Calculations on a N interstitial in alpha-Al2O3 (charge 0, spin 1/2, about C1 symmetry, nucleus: O with 1 N at 1.31 Å and 1 Al at 1.72 Å, 1.31 Å from the atom with the most spin) with PBEsol on HSE06 geometries yield an isotropic hyperfine parameter a for ¹⁷O of -19.5 MHz, an anisotropic ¹⁷O hyperfine coupling constant b (A∥ = a + 2b) of -63.8 MHz, a quadrupolar coupling constant χ of oxygen-17 of 10.4 MHz and a local spin population from Voronoi analysis of 0.355 electrons. With r2SCAN on HSE06 geometries, we obtain for B on Si's site next to B on Si's site in α-quartz SiO2 (P3221) (charge -1, spin 1/2, about C1 symmetry, nucleus: O with 1 B at 1.43 Å and 1 Si at 1.59 Å, 2.4 Å from the atom with the most spin) (remark: in a test radical the isotropic part was over 25% off the all-electron value) an isotropic hyperfine parameter a for ¹⁷O of -5.58 MHz and an anisotropic ¹⁷O hyperfine coupling constant b (A∥ = a + 2b) of -7.66 MHz. Calculations on a Ru-for-Hf substitution in baddeleyite-type HfO2 (charge +1, spin 3/2, about C1 symmetry, nucleus: O with 1 Ru at 1.92 Å and 2 Hf at 2.21 to 2.23 Å, 1.92 Å from the atom with the most spin) with PBEsol on HSE06 geometries yield an isotropic hyperfine parameter a for ¹⁷O of -2.29 MHz, an anisotropic ¹⁷O hyperfine coupling constant b (A∥ = a + 2b) of -6.39 MHz, a quadrupolar coupling constant χ of oxygen-17 of -4.42 MHz and a local spin population from Voronoi analysis of 0.229 electrons.